Calculated properties

Pt1 Se8 Sn2 Zr1 (C2) by hybrid DFT (HSE06) → calculated smallest direct gap 1.174 eV, hole mass (harmonic mean over directions) 0.429 m_e
Al1 Mn1 Pd6 (P4/mmm), neutral point defect Al$_{\mathrm{Mn}}$, 32-site supercell, all Δμ = 0 relative to the elemental phases by SevenNet-l3i5 (machine-learned potential) → formation energy -1.19 eV
vanadium(III) oxyfluoride (P4$_1$2$_1$2), neutral point defect Va$_{\mathrm{V}}$, periodic cell with 24 atoms by hybrid DFT (HSE06) → calculated widest gap near the Fermi level 1.670 eV, calculated gap between filled and empty levels 1.670 eV, net spin moment of the cell 11 μB, largest spin moment on one atom 1.628 μB
S1 Sb3 Se2 (P1) by rev-vdW-DF2 → density 5.460 g/cm³, mean distance to the nearest neighbour 2.638 Å, lattice constant a 5.678 Å, lattice constant b 7.577 Å, lattice constant c 8.830 Å, mean distance from Se to its 2 nearest neighbours 2.719 Å
Ca1 Co2 Ge1 Si1 (I4mm), point defect As$_{\mathrm{Si}}$, 1 out of 5 by hybrid DFT (HSE06) (remark: doubtful: it includes the strain energy of another functional's geometry) → substitution energy -0.23 eV
Cd1 Ge2 Mn2 Re1 (Cccm) by MACE-MPA-0 (machine-learned potential) → formation energy 0.14 eV per atom
Cr3 Ga1 Hf1 Se8 (R3m) by DFT-PBEsol (remark: doubtful: the moment doesn't fit the electron count, so bands are partly filled on this k-mesh) → density of states within about 0.4 eV of the Fermi level 0.267 states/eV per atom, spin polarisation near the Fermi level 80.14 %, largest spin moment on one atom 2.801 μB
Bi1 Co1 La4 Sn1 (P2$_1$/m), neutral point defect Co$_{\mathrm{Sn}}$, periodic cell with 28 atoms by r2SCAN+rVV10 → density of states within about 0.4 eV of the Fermi level 0.620 states/eV per atom
Pt1 U1 (11$\bar{2}$0) (R$\bar{3}$m), d$_{slab}$ = 8.5 Å by DFT-PBEsol → mean distance to the nearest neighbour 2.749 Å, distance between the film's outermost nuclei 7.101 Å, shortest distance between two atoms 2.685 Å
As3 Ca2 Rh4 Ti1 (P$\bar{4}$m2), neutral point defect Rh$_{\mathrm{As}}$ (5-fold site), periodic cell with 30 atoms by BEEF-vdW → density of states within about 0.4 eV of the Fermi level 0.618 states/eV per atom
HfNbAu (P4/nmm), neutral Hf-on-Nb antisite, 24-atom cell by TM → density of states within about 0.4 eV of the Fermi level 0.790 states/eV per atom
Ca4 Mg1 (101) (I4/m), d$_{slab}$ = 11.1 Å by hybrid DFT (HSE06) → density of states within about 0.2 eV of the Fermi level 0.907 states/eV per atom